First-principles data

At the r²SCAN level, the Se–O complex (Se_Si–O_i) in silicon (charge +1, Cs symmetry, local vibrational mode: the 2nd highest of 2, mostly of atoms other than the defect's O) shows a harmonic wavenumber of 637 cm-1, a harmonic wavenumber (64-site cell, one k-point) of 646 cm-1 and a harmonic wavenumber (¹⁸O in place of ¹⁶O at the defect's O) of 634 cm-1.
At the rev-vdW-DF2 level, the band of the antisymmetric Si-O stretch of O bonded to two Si (one mode per cell) at the reacting site after the step O-H* + SiH2I2 → O-SiH2I* + HI on amorphous SiO2 surface with 4.1 OH groups per nm² (1.5 nm² cell) (remark: such values missed their lab check in r2SCAN+rVV10; one small patch, and a learned potential made the glass; the product may have lower forms) shows a harmonic wavenumber of 1098 cm-1.